DFT results

With r2SCAN, we obtain for TiNb2 [Cmcm] (+2% biaxial strain in the (100) plane) an average DOS within approximately ±0.2 eV of the Fermi level of 1.485 states/eV per atom, an E_strained − E_unstrained of 7.608 meV atom⁻¹ and an average in-plane stress (tensile positive) of 3.370 GPa.
With r²SCAN+rVV10, we obtain for Na2OsCl6 [R-3] (-1.5% biaxial strain in the (0001) plane) (remark: doubtful) a V/N of 23.0 Å3/atom.
With PBEsol, we obtain for ScIn2BN4 [R3m, rhombohedral] a V/N of 12.8 Å3/atom.
With r²SCAN+rVV10, we obtain for MnIrO4 [P2/m] (remark: doubtful) an average DOS within approximately ±0.2 eV of the Fermi level of 0.328 states/eV per atom, a degree of spin polarisation around E_F of 77.56 % and a maximum local spin moment of 2.832 μB.
With PBEsol, we obtain for Y5BSe4 [I4/m] a min. optical phonon freq. at Γ (imag. as negative) of 89.97 1/cm.
Calculations on intermetallic Sc4ZrCd5 [P4/mmm, tetragonal] with PET-OMAD-S (machine-learned potential) yield a min. optical phonon freq. at Γ (imag. as negative) of 53.30 1/cm.
Calculations on NaGeBi [P63mc, hexagonal] with PBEsol yield an average DOS within approximately ±0.2 eV of the Fermi level of 0.124 states/eV per atom.
Experimentally, unstrained SnSe (α, Pnma) has a band gap of 0.86 eV. With rev-vdW-DF2, we obtain for the tin selenide SnSe [P21/m, monoclinic] (uniaxially strained by -1% along [100]) a calculated band-gap energy of 0.49 eV.
Calculations on Na3SF [Pm-3m, cubic] with HSE06 yield a calculated min. direct gap of 3.744 eV and an optical transition energy (median) of 7.759 eV.
Calculations on Sn3GeO8 [Immm] (-2.4% biaxial strain in the (001) plane, other dimensions held) with HSE06 yield a calculated min. direct gap of 3.631 eV, an optical transition energy (median) of 12.35 eV, an E_strained − E_unstrained of 28.55 meV atom⁻¹ and an average in-plane stress (tensile positive) of -17.34 GPa.
Calculations on CAl4Cl6O [R3m, rhombohedral] (at a pressure of 1 GPa) with r²SCAN+D3(BJ) yield a density of 1.970 g/cm³, an average nearest-neighbor distance of 1.944 Å and an average first-shell bond length around the Al site of 2.228 Å.
Calculations on intermetallic MoAg4 [I4/m, tetragonal] (at the lattice parameters of MoPd4) with PBEsol yield an average DOS within approximately ±0.2 eV of the Fermi level of 1.098 states/eV per atom.